DFT-r2SCAN gives CaSeO4 in Cmce a m_h* along a of 3.5 mₑ, a hole effective mass along the b axis of 3.5 mₑ and an effective hole mass along the crystallographic c axis of 6.2 mₑ. r2SCAN+U gives VTaO4 in I41md a hole eff. mass (ab plane) of 4.0 mₑ and an effective hole mass along the crystallographic c axis of 12 mₑ. r2SCAN+U gives Ti2S3O12 in P-1 an effective mass of holes at an angle of 10° to [1−11] of 7.3 mₑ, an effective mass of holes at an angle of 15° to [10−1] of 9.4 mₑ and a hole effective mass at 2° from the b axis of 32 mₑ. DFT-r2SCAN predicts that InGa7O12 in P-1 has an effective mass of holes at an angle of 4° to [1−11] of 2.2 mₑ, an effective mass of holes at an angle of 17° to [11−1] of 8.5 mₑ and an effective mass of holes at an angle of 17° to [1−1−1] of 16 mₑ. DFT-r2SCAN predicts that InTlNa2F6 in R3 has a hole eff. mass (ab plane) of 3.9 mₑ and an effective hole mass along the crystallographic c axis of 4.6 mₑ. r2SCAN+rVV10 predicts that LiHAt in C2/m has a m_h* along a of 1.9 mₑ, a hole effective mass along the b axis of 2.1 mₑ and an effective hole mass along the crystallographic c axis of 15 mₑ. r2SCAN+rVV10 predicts that C4H5N9Zn in P21/c has a hole effective mass along the b axis of 6.0 mₑ and an effective hole mass along a direction tilted 11° from the normal to the a–b plane of 13 mₑ. DFT-r2SCAN predicts that K3TeO3F3 in R3 has a hole eff. mass (ab plane) of 34 mₑ.